Simulation summary

HSE06-D3(BJ)//r2SCAN+rVV10 run on 3C-SiC(001) 2×1 covered by H, reaction SiH3(g) + H* → SiH4(g) (abstraction by a radical) at a surface Si atom, 1.52 nm² simulation cell (remark: not checked against measurements) finished: adsorption energy before reaction (negative if bound) = -0.40 eV, E(separated products) − E(separated reactants) = -0.21 eV, reaction energy from separated reactants to adsorbed products, before desorption = -0.41 eV, energy of desorption of the gaseous product = 0.20 eV
DFT-HSE06 run on Si vacancy near the interface of an Al₂O₃ layer on 4H-SiC(0001), 3.3 Å into 4H-SiC from interface 1 (Si face, (0001), 4H-SiC/Al₂O₃), site bonded to 4 C (remark: one site in one model; a metastable level; the defect moves or rebonds away from this site; this method missed its lab check) finished: optical charge-transition level from charge +1 to 0, relative to the 4H-SiC VBM = 2.69 eV, Franck-Condon relaxation energy in charge state 0 after the vertical transition from +1 = 0.58 eV, optical charge-transition level from charge 0 to +1, relative to the 4H-SiC VBM = 1.54 eV, Franck-Condon relaxation energy in charge state +1 after the vertical transition from 0 = 0.57 eV, mass-weighted distortion ΔQ (+1/0) = 2.0 amu^½ Å